Calculated properties

DFT-PBEsol predicts that SrPbHfTiO6 (Pmmm) (+3% biaxial strain in the (001) plane) has a hole mass (harmonic mean over directions) of 0.480 m_e, an energy relative to the unstrained cell of 22.23 meV/atom and a mean in-plane stress, positive in tension of 9.050 GPa.

DFT-PBE gives Zn2TiGeO6 (R3) (remark: doubtful) a hole mass (harmonic mean over directions) of 1.269 m_e.

DFT-PBE predicts that Ga$_2$Al$_3$P$_2$As$_3$ (R3m) has a hole mass (harmonic mean over directions) of 0.210 m_e.

PBE+D3(BJ) gives AlAsS2Se2 (P-4) (+1% uniaxial strain along [110]) (remark: doubtful: the differences between the cells may be largely numerical noise or rounding) a hole mass (harmonic mean over directions) of 0.650 m_e.

RPBE gives cubic Cs$_3$Sb (+1.2% [110] uniaxial strain) (remark: doubtful) a hole mass (harmonic mean over directions) of 0.740 m_e.

DFT-PBE gives TaSbO$_5$ (I4mm) (remark: doubtful) a hole mass (harmonic mean over directions) of 1.544 m_e.

DFT-PBE gives In$_8$GeSiO$_{16}$ (P$\bar{1}$) (remark: doubtful) a hole mass (harmonic mean over directions) of 5.001 m_e.

GLLB-SC predicts that monoclinic LiYO2 (P21/c) (+2.4% biaxial strain in the (001) plane, other dimensions held) (remark: doubtful) has a hole mass (harmonic mean over directions) of 1.682 m_e.

DFT-PBEsol gives Ba$_2$ZrPbO$_6$ (Fm$\bar{3}$m) ((001) in-plane biaxial strain of -3%, no out-of-plane cell relaxation) (remark: doubtful) a hole mass (harmonic mean over directions) of 1.221 m_e.

DFT-PBEsol gives KNbO$_3$ (P4mm) (-1.5% [110] uniaxial strain) (remark: doubtful) a hole mass (harmonic mean over directions) of 1.464 m_e.

r2SCAN+rVV10 predicts that ordered W$_{0.25}$Mo$_{0.75}$Se$_2$ (Pmm2) (remark: doubtful: two programs disagree under rev-vdW-DF2) has a hole mass (harmonic mean over directions) of 0.915 m_e.

DFT-PBEsol predicts that SnSi$_5$Ge$_6$ (C2) has a hole mass (harmonic mean over directions) of 0.131 m_e, a shear modulus (Hill average) of 51.63 GPa, a Young's modulus (Hill average) of 126.1 GPa, a Poisson's ratio (Hill average) of 0.221 and a Vickers hardness (empirical estimate) of 7.797 GPa.

PBE+D3(BJ) gives 21R-SiC (R3m) a hole mass (harmonic mean over directions) of 0.635 m_e. Experiment gives SiC (6H, P63mc) a hole mass of 1 m_e (single overall value).

DFT-PBEsol predicts that YTaO$_4$ (P$\bar{4}$m2) has a hole mass (harmonic mean over directions) of 1.321 m_e.

AM05 predicts that RbLiTa$_2$O$_6$ (Fm$\bar{3}$m) (10 GPa) (remark: doubtful) has a hole mass (harmonic mean over directions) of 1.438 m_e.

DFT-PBEsol gives ordered Ga$_{1.5}$Al$_{0.5}$O$_3$ (R3) (under biaxial strain of +0.8% in the (0001) plane) a hole mass (harmonic mean over directions) of 1.574 m_e, an energy relative to the unstrained cell of 1.778 meV/atom and a mean in-plane stress, positive in tension of 3.780 GPa.